Computed values

crystalline Ta3Pd on amorphous ZrO2
functional: r²SCAN
remark: a learned potential made the glass
work function of the metal surface exposed by separating the interface: 4.406 eV
work of separation with slabs frozen at the interface geometry: 3.570 J m-2